{"compound": "TaV2Se6", "space_group": "C2/m", "method": "r2SCAN+rVV10", "layer step in vacuum level [eV]": 0.04, "layer net moment [μB per formula unit]": 2.99, "layer thickness between outermost nuclei [Å]": 3.13, "layer strain when freed [%]": 0.0, "layer spacing in the crystal [Å]": 6.32}
{"compound": "aluminum tantalate", "space_group": "C2/m", "system": "F atom occupying an O lattice site, on the 4i (0.14, 0, 0.03) site", "method": "DFT-HSE06", "transition level above valence band (+1/0) [eV]": 4.80, "transition level below conduction band (+1/0) [eV]": 0.94}
{"compound": "Al0.933Rh0.067P", "space_group": "F-43m", "system": "random alloy", "method": "DFT-r2SCAN", "mean nearest neighbour distances (Al–P) [Å]": 2.37, "mean nearest neighbour distances (Rh–P) [Å]": 2.29}
{"compound": "Ta5Se8", "space_group": "C2/m", "system": "(20-1)-oriented surface, terminated by Se over 2 Se", "method": "DFT-r2SCAN", "work function [eV]": 5.37}
{"compound": "MgGa2", "space_group": "P6_3/mmc", "system": "(10-10)-oriented surface, terminated by Ga over Ga", "method": "DFT-r2SCAN", "work function [eV]": 4.50}
{"compound": "Cu2CdSnTeSe3", "space_group": "Cm", "system": "F atom occupying a Te lattice site", "method": "r2SCAN+rVV10 with HSE06 band edges", "remark": "further charges may be stable", "transition level above valence band (+1/-1) [eV]": 0.48, "transition level below conduction band (+1/-1) [eV]": 0.11}
{"compound": "stannite CuZn2GaSe4", "space_group": "I-42m", "system": "Cu vacancy", "method": "r2SCAN with HSE06 band edges", "transition level above valence band (0/-1) [eV]": 0.06, "transition level below conduction band (0/-1) [eV]": 1.74}
{"compound": "quartz (silica)", "space_group": "P3_221", "system": "F–Mg complex (F_O–Mg_Si)", "method": "DFT-HSE06", "binding energy (positive if they attract) (Fermi level at mid-gap) [eV]": 4.15, "binding energy (positive if they attract) (Fermi level at the conduction band's bottom) [eV]": -1.06}
{"compound": "Zr6CuAs2", "space_group": "P-62m", "system": "(0001)-oriented surface, terminated by Zr3As2 over Zr3Cu", "method": "DFT-r2SCAN", "work function [eV]": 3.39}
{"compound": "Cu2ZnSi0.917Ge0.083Te4", "space_group": "I-42m", "system": "random substitutional alloy", "method": "DFT-HSE06", "calculated band gap [eV]": 0.94}
{"compound": "MgHfMoO6", "space_group": "P4_2nm", "system": "O vacancy, 4c (0.21, 0.21, 0.17)", "method": "r2SCAN with HSE06 band edges", "remark": "further charges may be stable", "unpaired electrons (charge +2)": 0.00, "unpaired electrons (charge +1)": 1}
{"compound": "Zn3P2S8", "space_group": "P-4n2", "system": "(001)-oriented surface, terminated by a half layer of Zn over Zn and 2 S, from the bulk band edges", "method": "DFT-HSE06", "ionization energy [eV]": 7.35}
{"compound": "MoS2", "system": "C migration by the interstitial mechanism, bulk 2H, charge 0", "method": "DFT-r2SCAN", "remark": "this method missed its lab check", "migration barrier (within the (0 0 1) plane) [eV]": 2.16}
{"compound": "ZrCu2Zn", "space_group": "Fm-3m", "system": "(111)-oriented surface, terminated by a half layer of Cu over Zn and, on the other side, terminated by a half layer of Cu over Zr", "method": "DFT-r2SCAN", "mean surface energy [J/m²]": 1.94, "mean tensile surface stress averaged over directions [N/m]": 1.8}
{"compound": "ferroelectric orthorhombic hafnium oxide", "system": "N–Si complex (N_O–Si_Hf)", "method": "PBE0", "remark": "some electrons of N_O–Si_Hf(-2) may be the host's own", "transition level above valence band (-1/-2) [eV]": 5.73}
{"compound": "Ti3NiAl2N", "space_group": "Fd-3m", "system": "neutral Al vacancy, in the aluminum-rich limit", "method": "DFT-r2SCAN", "unrelaxed formation energy [eV]": 3.37}